DFT results

| Compound | Space group | Method | Remark | RI | Refractive index anisotropy (Δn) | expt. |
|---|---|---|---|---|---|---|
| triclinic LiAl(PO4)(OH) | P-1, triclinic | BLYP | of the electrons alone, at long wavelengths | 1.64 | 0.0312 | refractive index = 1.636 (montebrasite, at 589 nm, greatest principal value) |